DFT results

Within PBE0-D3(BJ)//ωB97X-D3(BJ), gaseous RuOCl2⁺ (doublet, cation of: dichlorooxoruthenium) is found to have an E_el(quartet) − E_el(doublet) of 0.12 eV.
gaseous MoOCl(NMe2)⁻ (doublet, anion of: chloro(dimethylamido)oxomolybdenum) was studied in r²SCAN-D4//ωB97X-D3(BJ), where its E_el(quartet) − E_el(doublet) equals 0.09 eV.
Within B2GP-PLYP-D3(BJ)//ωB97X-D3(BJ), gaseous Ti(NMe2)(OH)⁻ (doublet, anion of: (dimethylamido)(hydroxo)titanium) (remark: spin-contaminated) is found to have an E_el(quartet) − E_el(doublet) of 0.37 eV.
gaseous NH⁺ (doublet, cation of: imidogen) was studied in ωB97M-V//ωB97X-D3(BJ) (remark: a ground state's spin is unsure), where its E_el(quartet) − E_el(doublet) equals 0.20 eV.